DFT results

compound  theory  remark  log10 of the forward rate constant in s⁻¹ (200 °C, per site at unit coverages)  log10 of the forward rate constant in s⁻¹ (300 °C, per site at unit coverages)  log10 of the forward rate constant in s⁻¹ (400 °C, per site at unit coverages)  log10 of the backward rate constant in s⁻¹ (300 °C, per site at unit coverages)
surface reaction NH3(ads) + Cl(ads) → NH2(ads) + HCl(ads) on Al/Ru-terminated RuAl(110)  harmonic transition-state theory on optB88-vdW//rev-vdW-DF2  the same calculation in rev-vdW-DF2 missed its lab check on barriers  -2.9  -0.2  1.7  11.5